First-principles data

* β-Si<sub>3</sub>N<sub>4</sub>(0001) surface with 6.0 OH and 6.0 NH groups per nm², O atom (bonded to N and Si of the surface; accepting an H bond from O) of adsorbed atomic O, θ = 0.67 nm⁻²: r²SCAN+rVV10 (remark: the surface is metastable, as it has a lower form; a bond of the surface opens) O–N bond length to the surface 1.44 Å, O–Si bond length to the surface 1.66 Å, H···A hydrogen-bond length (accepted from O) 1.85 Å, height above the topmost non-hydrogen atom of the adsorbate-free surface -0.6 Å